We ran r²SCAN on SnGe3S4 in Pmmm and found that its mean density of states in a window of roughly ±0.2 eV centred on EF is 0.022 states/eV per atom.
We ran optB88-vdW on tetragonal SnNi3 in I4/mmm and found that its mean density of states in a window of roughly ±0.2 eV centred on EF is 0.878 states/eV per atom.